DFT results

the Bethe-Salpeter equation (on r2SCAN's bands) run on H4 K2 Mg1 (I4/mmm) finished: BSE-calculated electron–hole binding energy of the lowest-lying spin-singlet exciton = 0.848 eV, singlet–triplet energy gap ΔE_ST = 365.9 meV
the Bethe-Salpeter equation (on r2SCAN's bands) run on γ-NH4Br (P4/nmm) finished: BSE-calculated electron–hole binding energy of the lowest-lying spin-singlet exciton = 0.578 eV, energy of the first bright exciton relative to the lowest singlet exciton = 55 meV, total oscillator strength of the lowest bright exciton = 1.97 per nm³
the Bethe-Salpeter equation (on r2SCAN's bands) run on Br1 F1 Sn1 (Pnma), gap: HSE06 finished: BSE-calculated electron–hole binding energy of the lowest-lying spin-singlet exciton = 0.342 eV, energy of the first bright exciton relative to the lowest singlet exciton = 0.000 meV, total oscillator strength of the lowest bright exciton = 0.55 per nm³, oscillator strength f of the lowest-energy bright exciton, maximized over light polarization = 1.7 per nm³
the Bethe-Salpeter equation (on r2SCAN's bands) run on H3 K2 Na1 (P-3m1) finished: BSE-calculated electron–hole binding energy of the lowest-lying spin-singlet exciton = 1.052 eV, energy of the first bright exciton relative to the lowest singlet exciton = 0.000 meV, total oscillator strength of the lowest bright exciton = 8.85 per nm³, oscillator strength f of the lowest-energy bright exciton, maximized over light polarization = 13.3 per nm³, singlet–triplet energy gap ΔE_ST = 380.4 meV
the Bethe-Salpeter equation (on r2SCAN's bands) run on ZnC2PH6F (P21/c) finished: BSE-calculated electron–hole binding energy of the lowest-lying spin-singlet exciton = 1.158 eV, energy of the first bright exciton relative to the lowest singlet exciton = 0.000 meV, splitting between the lowest singlet and the first non-dark singlet = 0.000 meV, total oscillator strength of the lowest bright exciton = 2.35 per nm³, oscillator strength f of the lowest-energy bright exciton, maximized over light polarization = 7.0 per nm³, singlet–triplet energy gap ΔE_ST = 224.5 meV
the Bethe-Salpeter equation (on r2SCAN's bands) run on Ca3 Co2 O6 (C2/m) finished: BSE-calculated electron–hole binding energy of the lowest-lying spin-singlet exciton = 1.772 eV, energy of the first bright exciton relative to the lowest singlet exciton = 1143 meV, total oscillator strength of the lowest bright exciton = 0.12 per nm³, oscillator strength f of the lowest-energy bright exciton, maximized over light polarization = 0.4 per nm³, singlet–triplet energy gap ΔE_ST = 656.5 meV
the Bethe-Salpeter equation (on r2SCAN's bands) run on CuGaI4 (I-4) finished: BSE-calculated electron–hole binding energy of the lowest-lying spin-singlet exciton = 0.429 eV, singlet–triplet energy gap ΔE_ST = 88.9 meV
the Bethe-Salpeter equation (on r2SCAN's bands) run on CaInBr3 (Cmcm) finished: BSE-calculated electron–hole binding energy of the lowest-lying spin-singlet exciton = 0.446 eV, splitting between the lowest singlet and the first non-dark singlet = 1 meV, singlet–triplet energy gap ΔE_ST = 724.4 meV